An O atom (bonded to 2 In and 2 Zn; 3.10 Å from the defect) at an O vacancy holding one H (charge +1; as H on metal; the missing O was bonded to 1 In, 1 Ga and 1 Zn; nearest metals In at 2.1 Å, Zn at 2.4 Å, Ga at 3.3 Å, In at 3.5 Å and Zn at 3.7 Å) in InGaZnO$_4$ (amorphous, low density, 5.24 g/cm³) was studied in DFT-r2SCAN (remark: such values missed their lab check; a learned potential made the glass; includes a lasting rearrangement of the glass), where its quadrupole coupling C_Q of ¹⁷O equals -2.33 MHz and its field-gradient asymmetry η equals 0.56.

An O atom (bonded to 2 In and 1 Ga; 3.41 Å from the defect) at an O vacancy holding one H (charge +1; as H on metal; the missing O was bonded to 2 In and 1 Ga; nearest metals Ga at 1.6 Å, In at 2.1 Å, In at 2.9 Å, In at 3.1 Å and Ga at 3.2 Å) in In-Ga-Zn oxide (amorphous, 4:2:3 metal atomic ratio) was studied in DFT-r2SCAN (remark: such values missed their lab check; a learned potential made the glass), where its quadrupole coupling C_Q of ¹⁷O equals 5.64 MHz and its field-gradient asymmetry η equals 0.14.